Calculated properties

PBEsol on HSE06 geometries predicts that Li on Ga's site next to Sn on Ga's site in wurtzite GaN (space group P63mc) (charge 0, spin 1/2, about C1 symmetry, nucleus: Ga with 4 N at 1.92 to 1.95 Å, 1.94 Å from the atom with the most spin) has a quadrupole coupling eQVzz/h of ⁶⁹Ga of 11.2 MHz and a net spin on the atom (in its Voronoi cell) of -0.001 electrons.